crystal; space group; system; theory; result
tetragonal copper(I) sulfide; -; (102) slab; the study of adsorption in HSE06 (starting from r2SCAN's structures); adsorption energy of C by HSE06 4.90 eV
PdZnIn; Cmcm; (130) slab; the study of adsorption in HSE06 (starting from r2SCAN's structures); "adsorption energy of C by HSE06 4.31 eV; adsorption energy of CH3 by HSE06 1.08 eV; adsorption energy of C less that of CH3 by HSE06 3.23 eV"
aluminum antimonide (AlSb); F-43m; (110) slab; the study of adsorption in HSE06 (starting from r2SCAN's structures); adsorption energy of C by HSE06 4.22 eV